We ran PBE+D3 on ordered LiI0.75Cl0.25 (space group Pm-3m, #221) (remark: doubtful: it includes the strain energy of another functional's geometry) and found that its E_f is -1.57 eV per atom.
When ordered Cd0.5Mg0.5S (space group R3m, #160) is calculated with PBEsol, the E_f is -1.02 eV per atom.
We ran PBEsol on Zn2Ge2C3 (space group R3m, #160) and found that its E_f is 0.75 eV per atom.
When ordered Hf1.5Zr1.5N2O3 (space group Cm, #8) is calculated with r2SCAN, the E_f is -3.03 eV per atom.
We ran PBEsol on Ag3InGa2C3 (space group P-62m) and found that its E_f is 0.67 eV per atom.
When Ti3Co3Ge2Si (space group P-62m, #189) is calculated with LDA (remark: doubtful: it includes the strain energy of another functional's geometry), the E_f is -0.78 eV per atom.
When ScVMnOs (space group F-43m, #216) is calculated with r2SCAN (remark: doubtful), the E_f is -0.25 eV per atom.
We ran PBE on HfSi3O8 (space group Cmmm, #65) and found that its E_f is -2.70 eV per atom.
When HfWCN (space group R3m, #160) is calculated with PBEsol, the E_f is -0.82 eV per atom.
When SbBP2 (space group P3m1, #156) is calculated with PET-MAD-S 1.6 (machine-learned potential), the E_f is 0.21 eV per atom.
We ran PBE+D3 on In2Al5P2As5 (space group R3m, #160) and found that its E_f is -0.44 eV per atom.
We ran PBEsol on BiRuO3 (space group R3m, #160) (remark: doubtful: it includes the strain energy of another functional's geometry) and found that its E_f is -0.91 eV per atom.
We ran SevenNet-l3i5 (machine-learned potential) on Au6AsPO8 (space group P23, #195) and found that its E_f is -0.40 eV per atom.
When ordered LiTa0.5Nb0.5O3 (space group P4/m, #83) is calculated with PBEsol, the E_f is -2.62 eV per atom.
We ran PBE+D3(BJ) on MoSeTe (space group R3m, #160) and found that its E_f is -0.46 eV per atom.
When LaYAl2O6 (space group R32, #155) is calculated with revPBE, the E_f is -3.27 eV per atom.